Formula	Case	Theory	Remark	Result
O interstitial in amorphous In-Ga-Zn-O (In:Ga:Zn = 3:1:1)	-	r2SCAN	a learned potential made the glass; not checked against measurements; it may sooner change its charge at most sites; a lower hop is often missed	standard deviation over sites of the lowest single-hop barrier (charge -2, the spare oxide ion moves on) 0.34 eV; standard deviation over sites of the lowest single-hop barrier (charge 0, the O-O bond passes to another pair of O) 0.21 eV
Si(100)-(2×1):H with one H bonded to each Si of every dimer	band of the skeletal bend at C bonded to two C and O (mixed with the rock of CH3 bonded to C; the 3rd highest in wavenumber of 4 such; 2 modes per cell) at the reacting site after the step Si-H* + Ir(acac)3 → Si-Ir(acac)2* + Hacac, 1.2 nm² cell	PBEsol	the product may have lower forms	harmonic freq. (intensity-weighted avg.) 529 cm⁻¹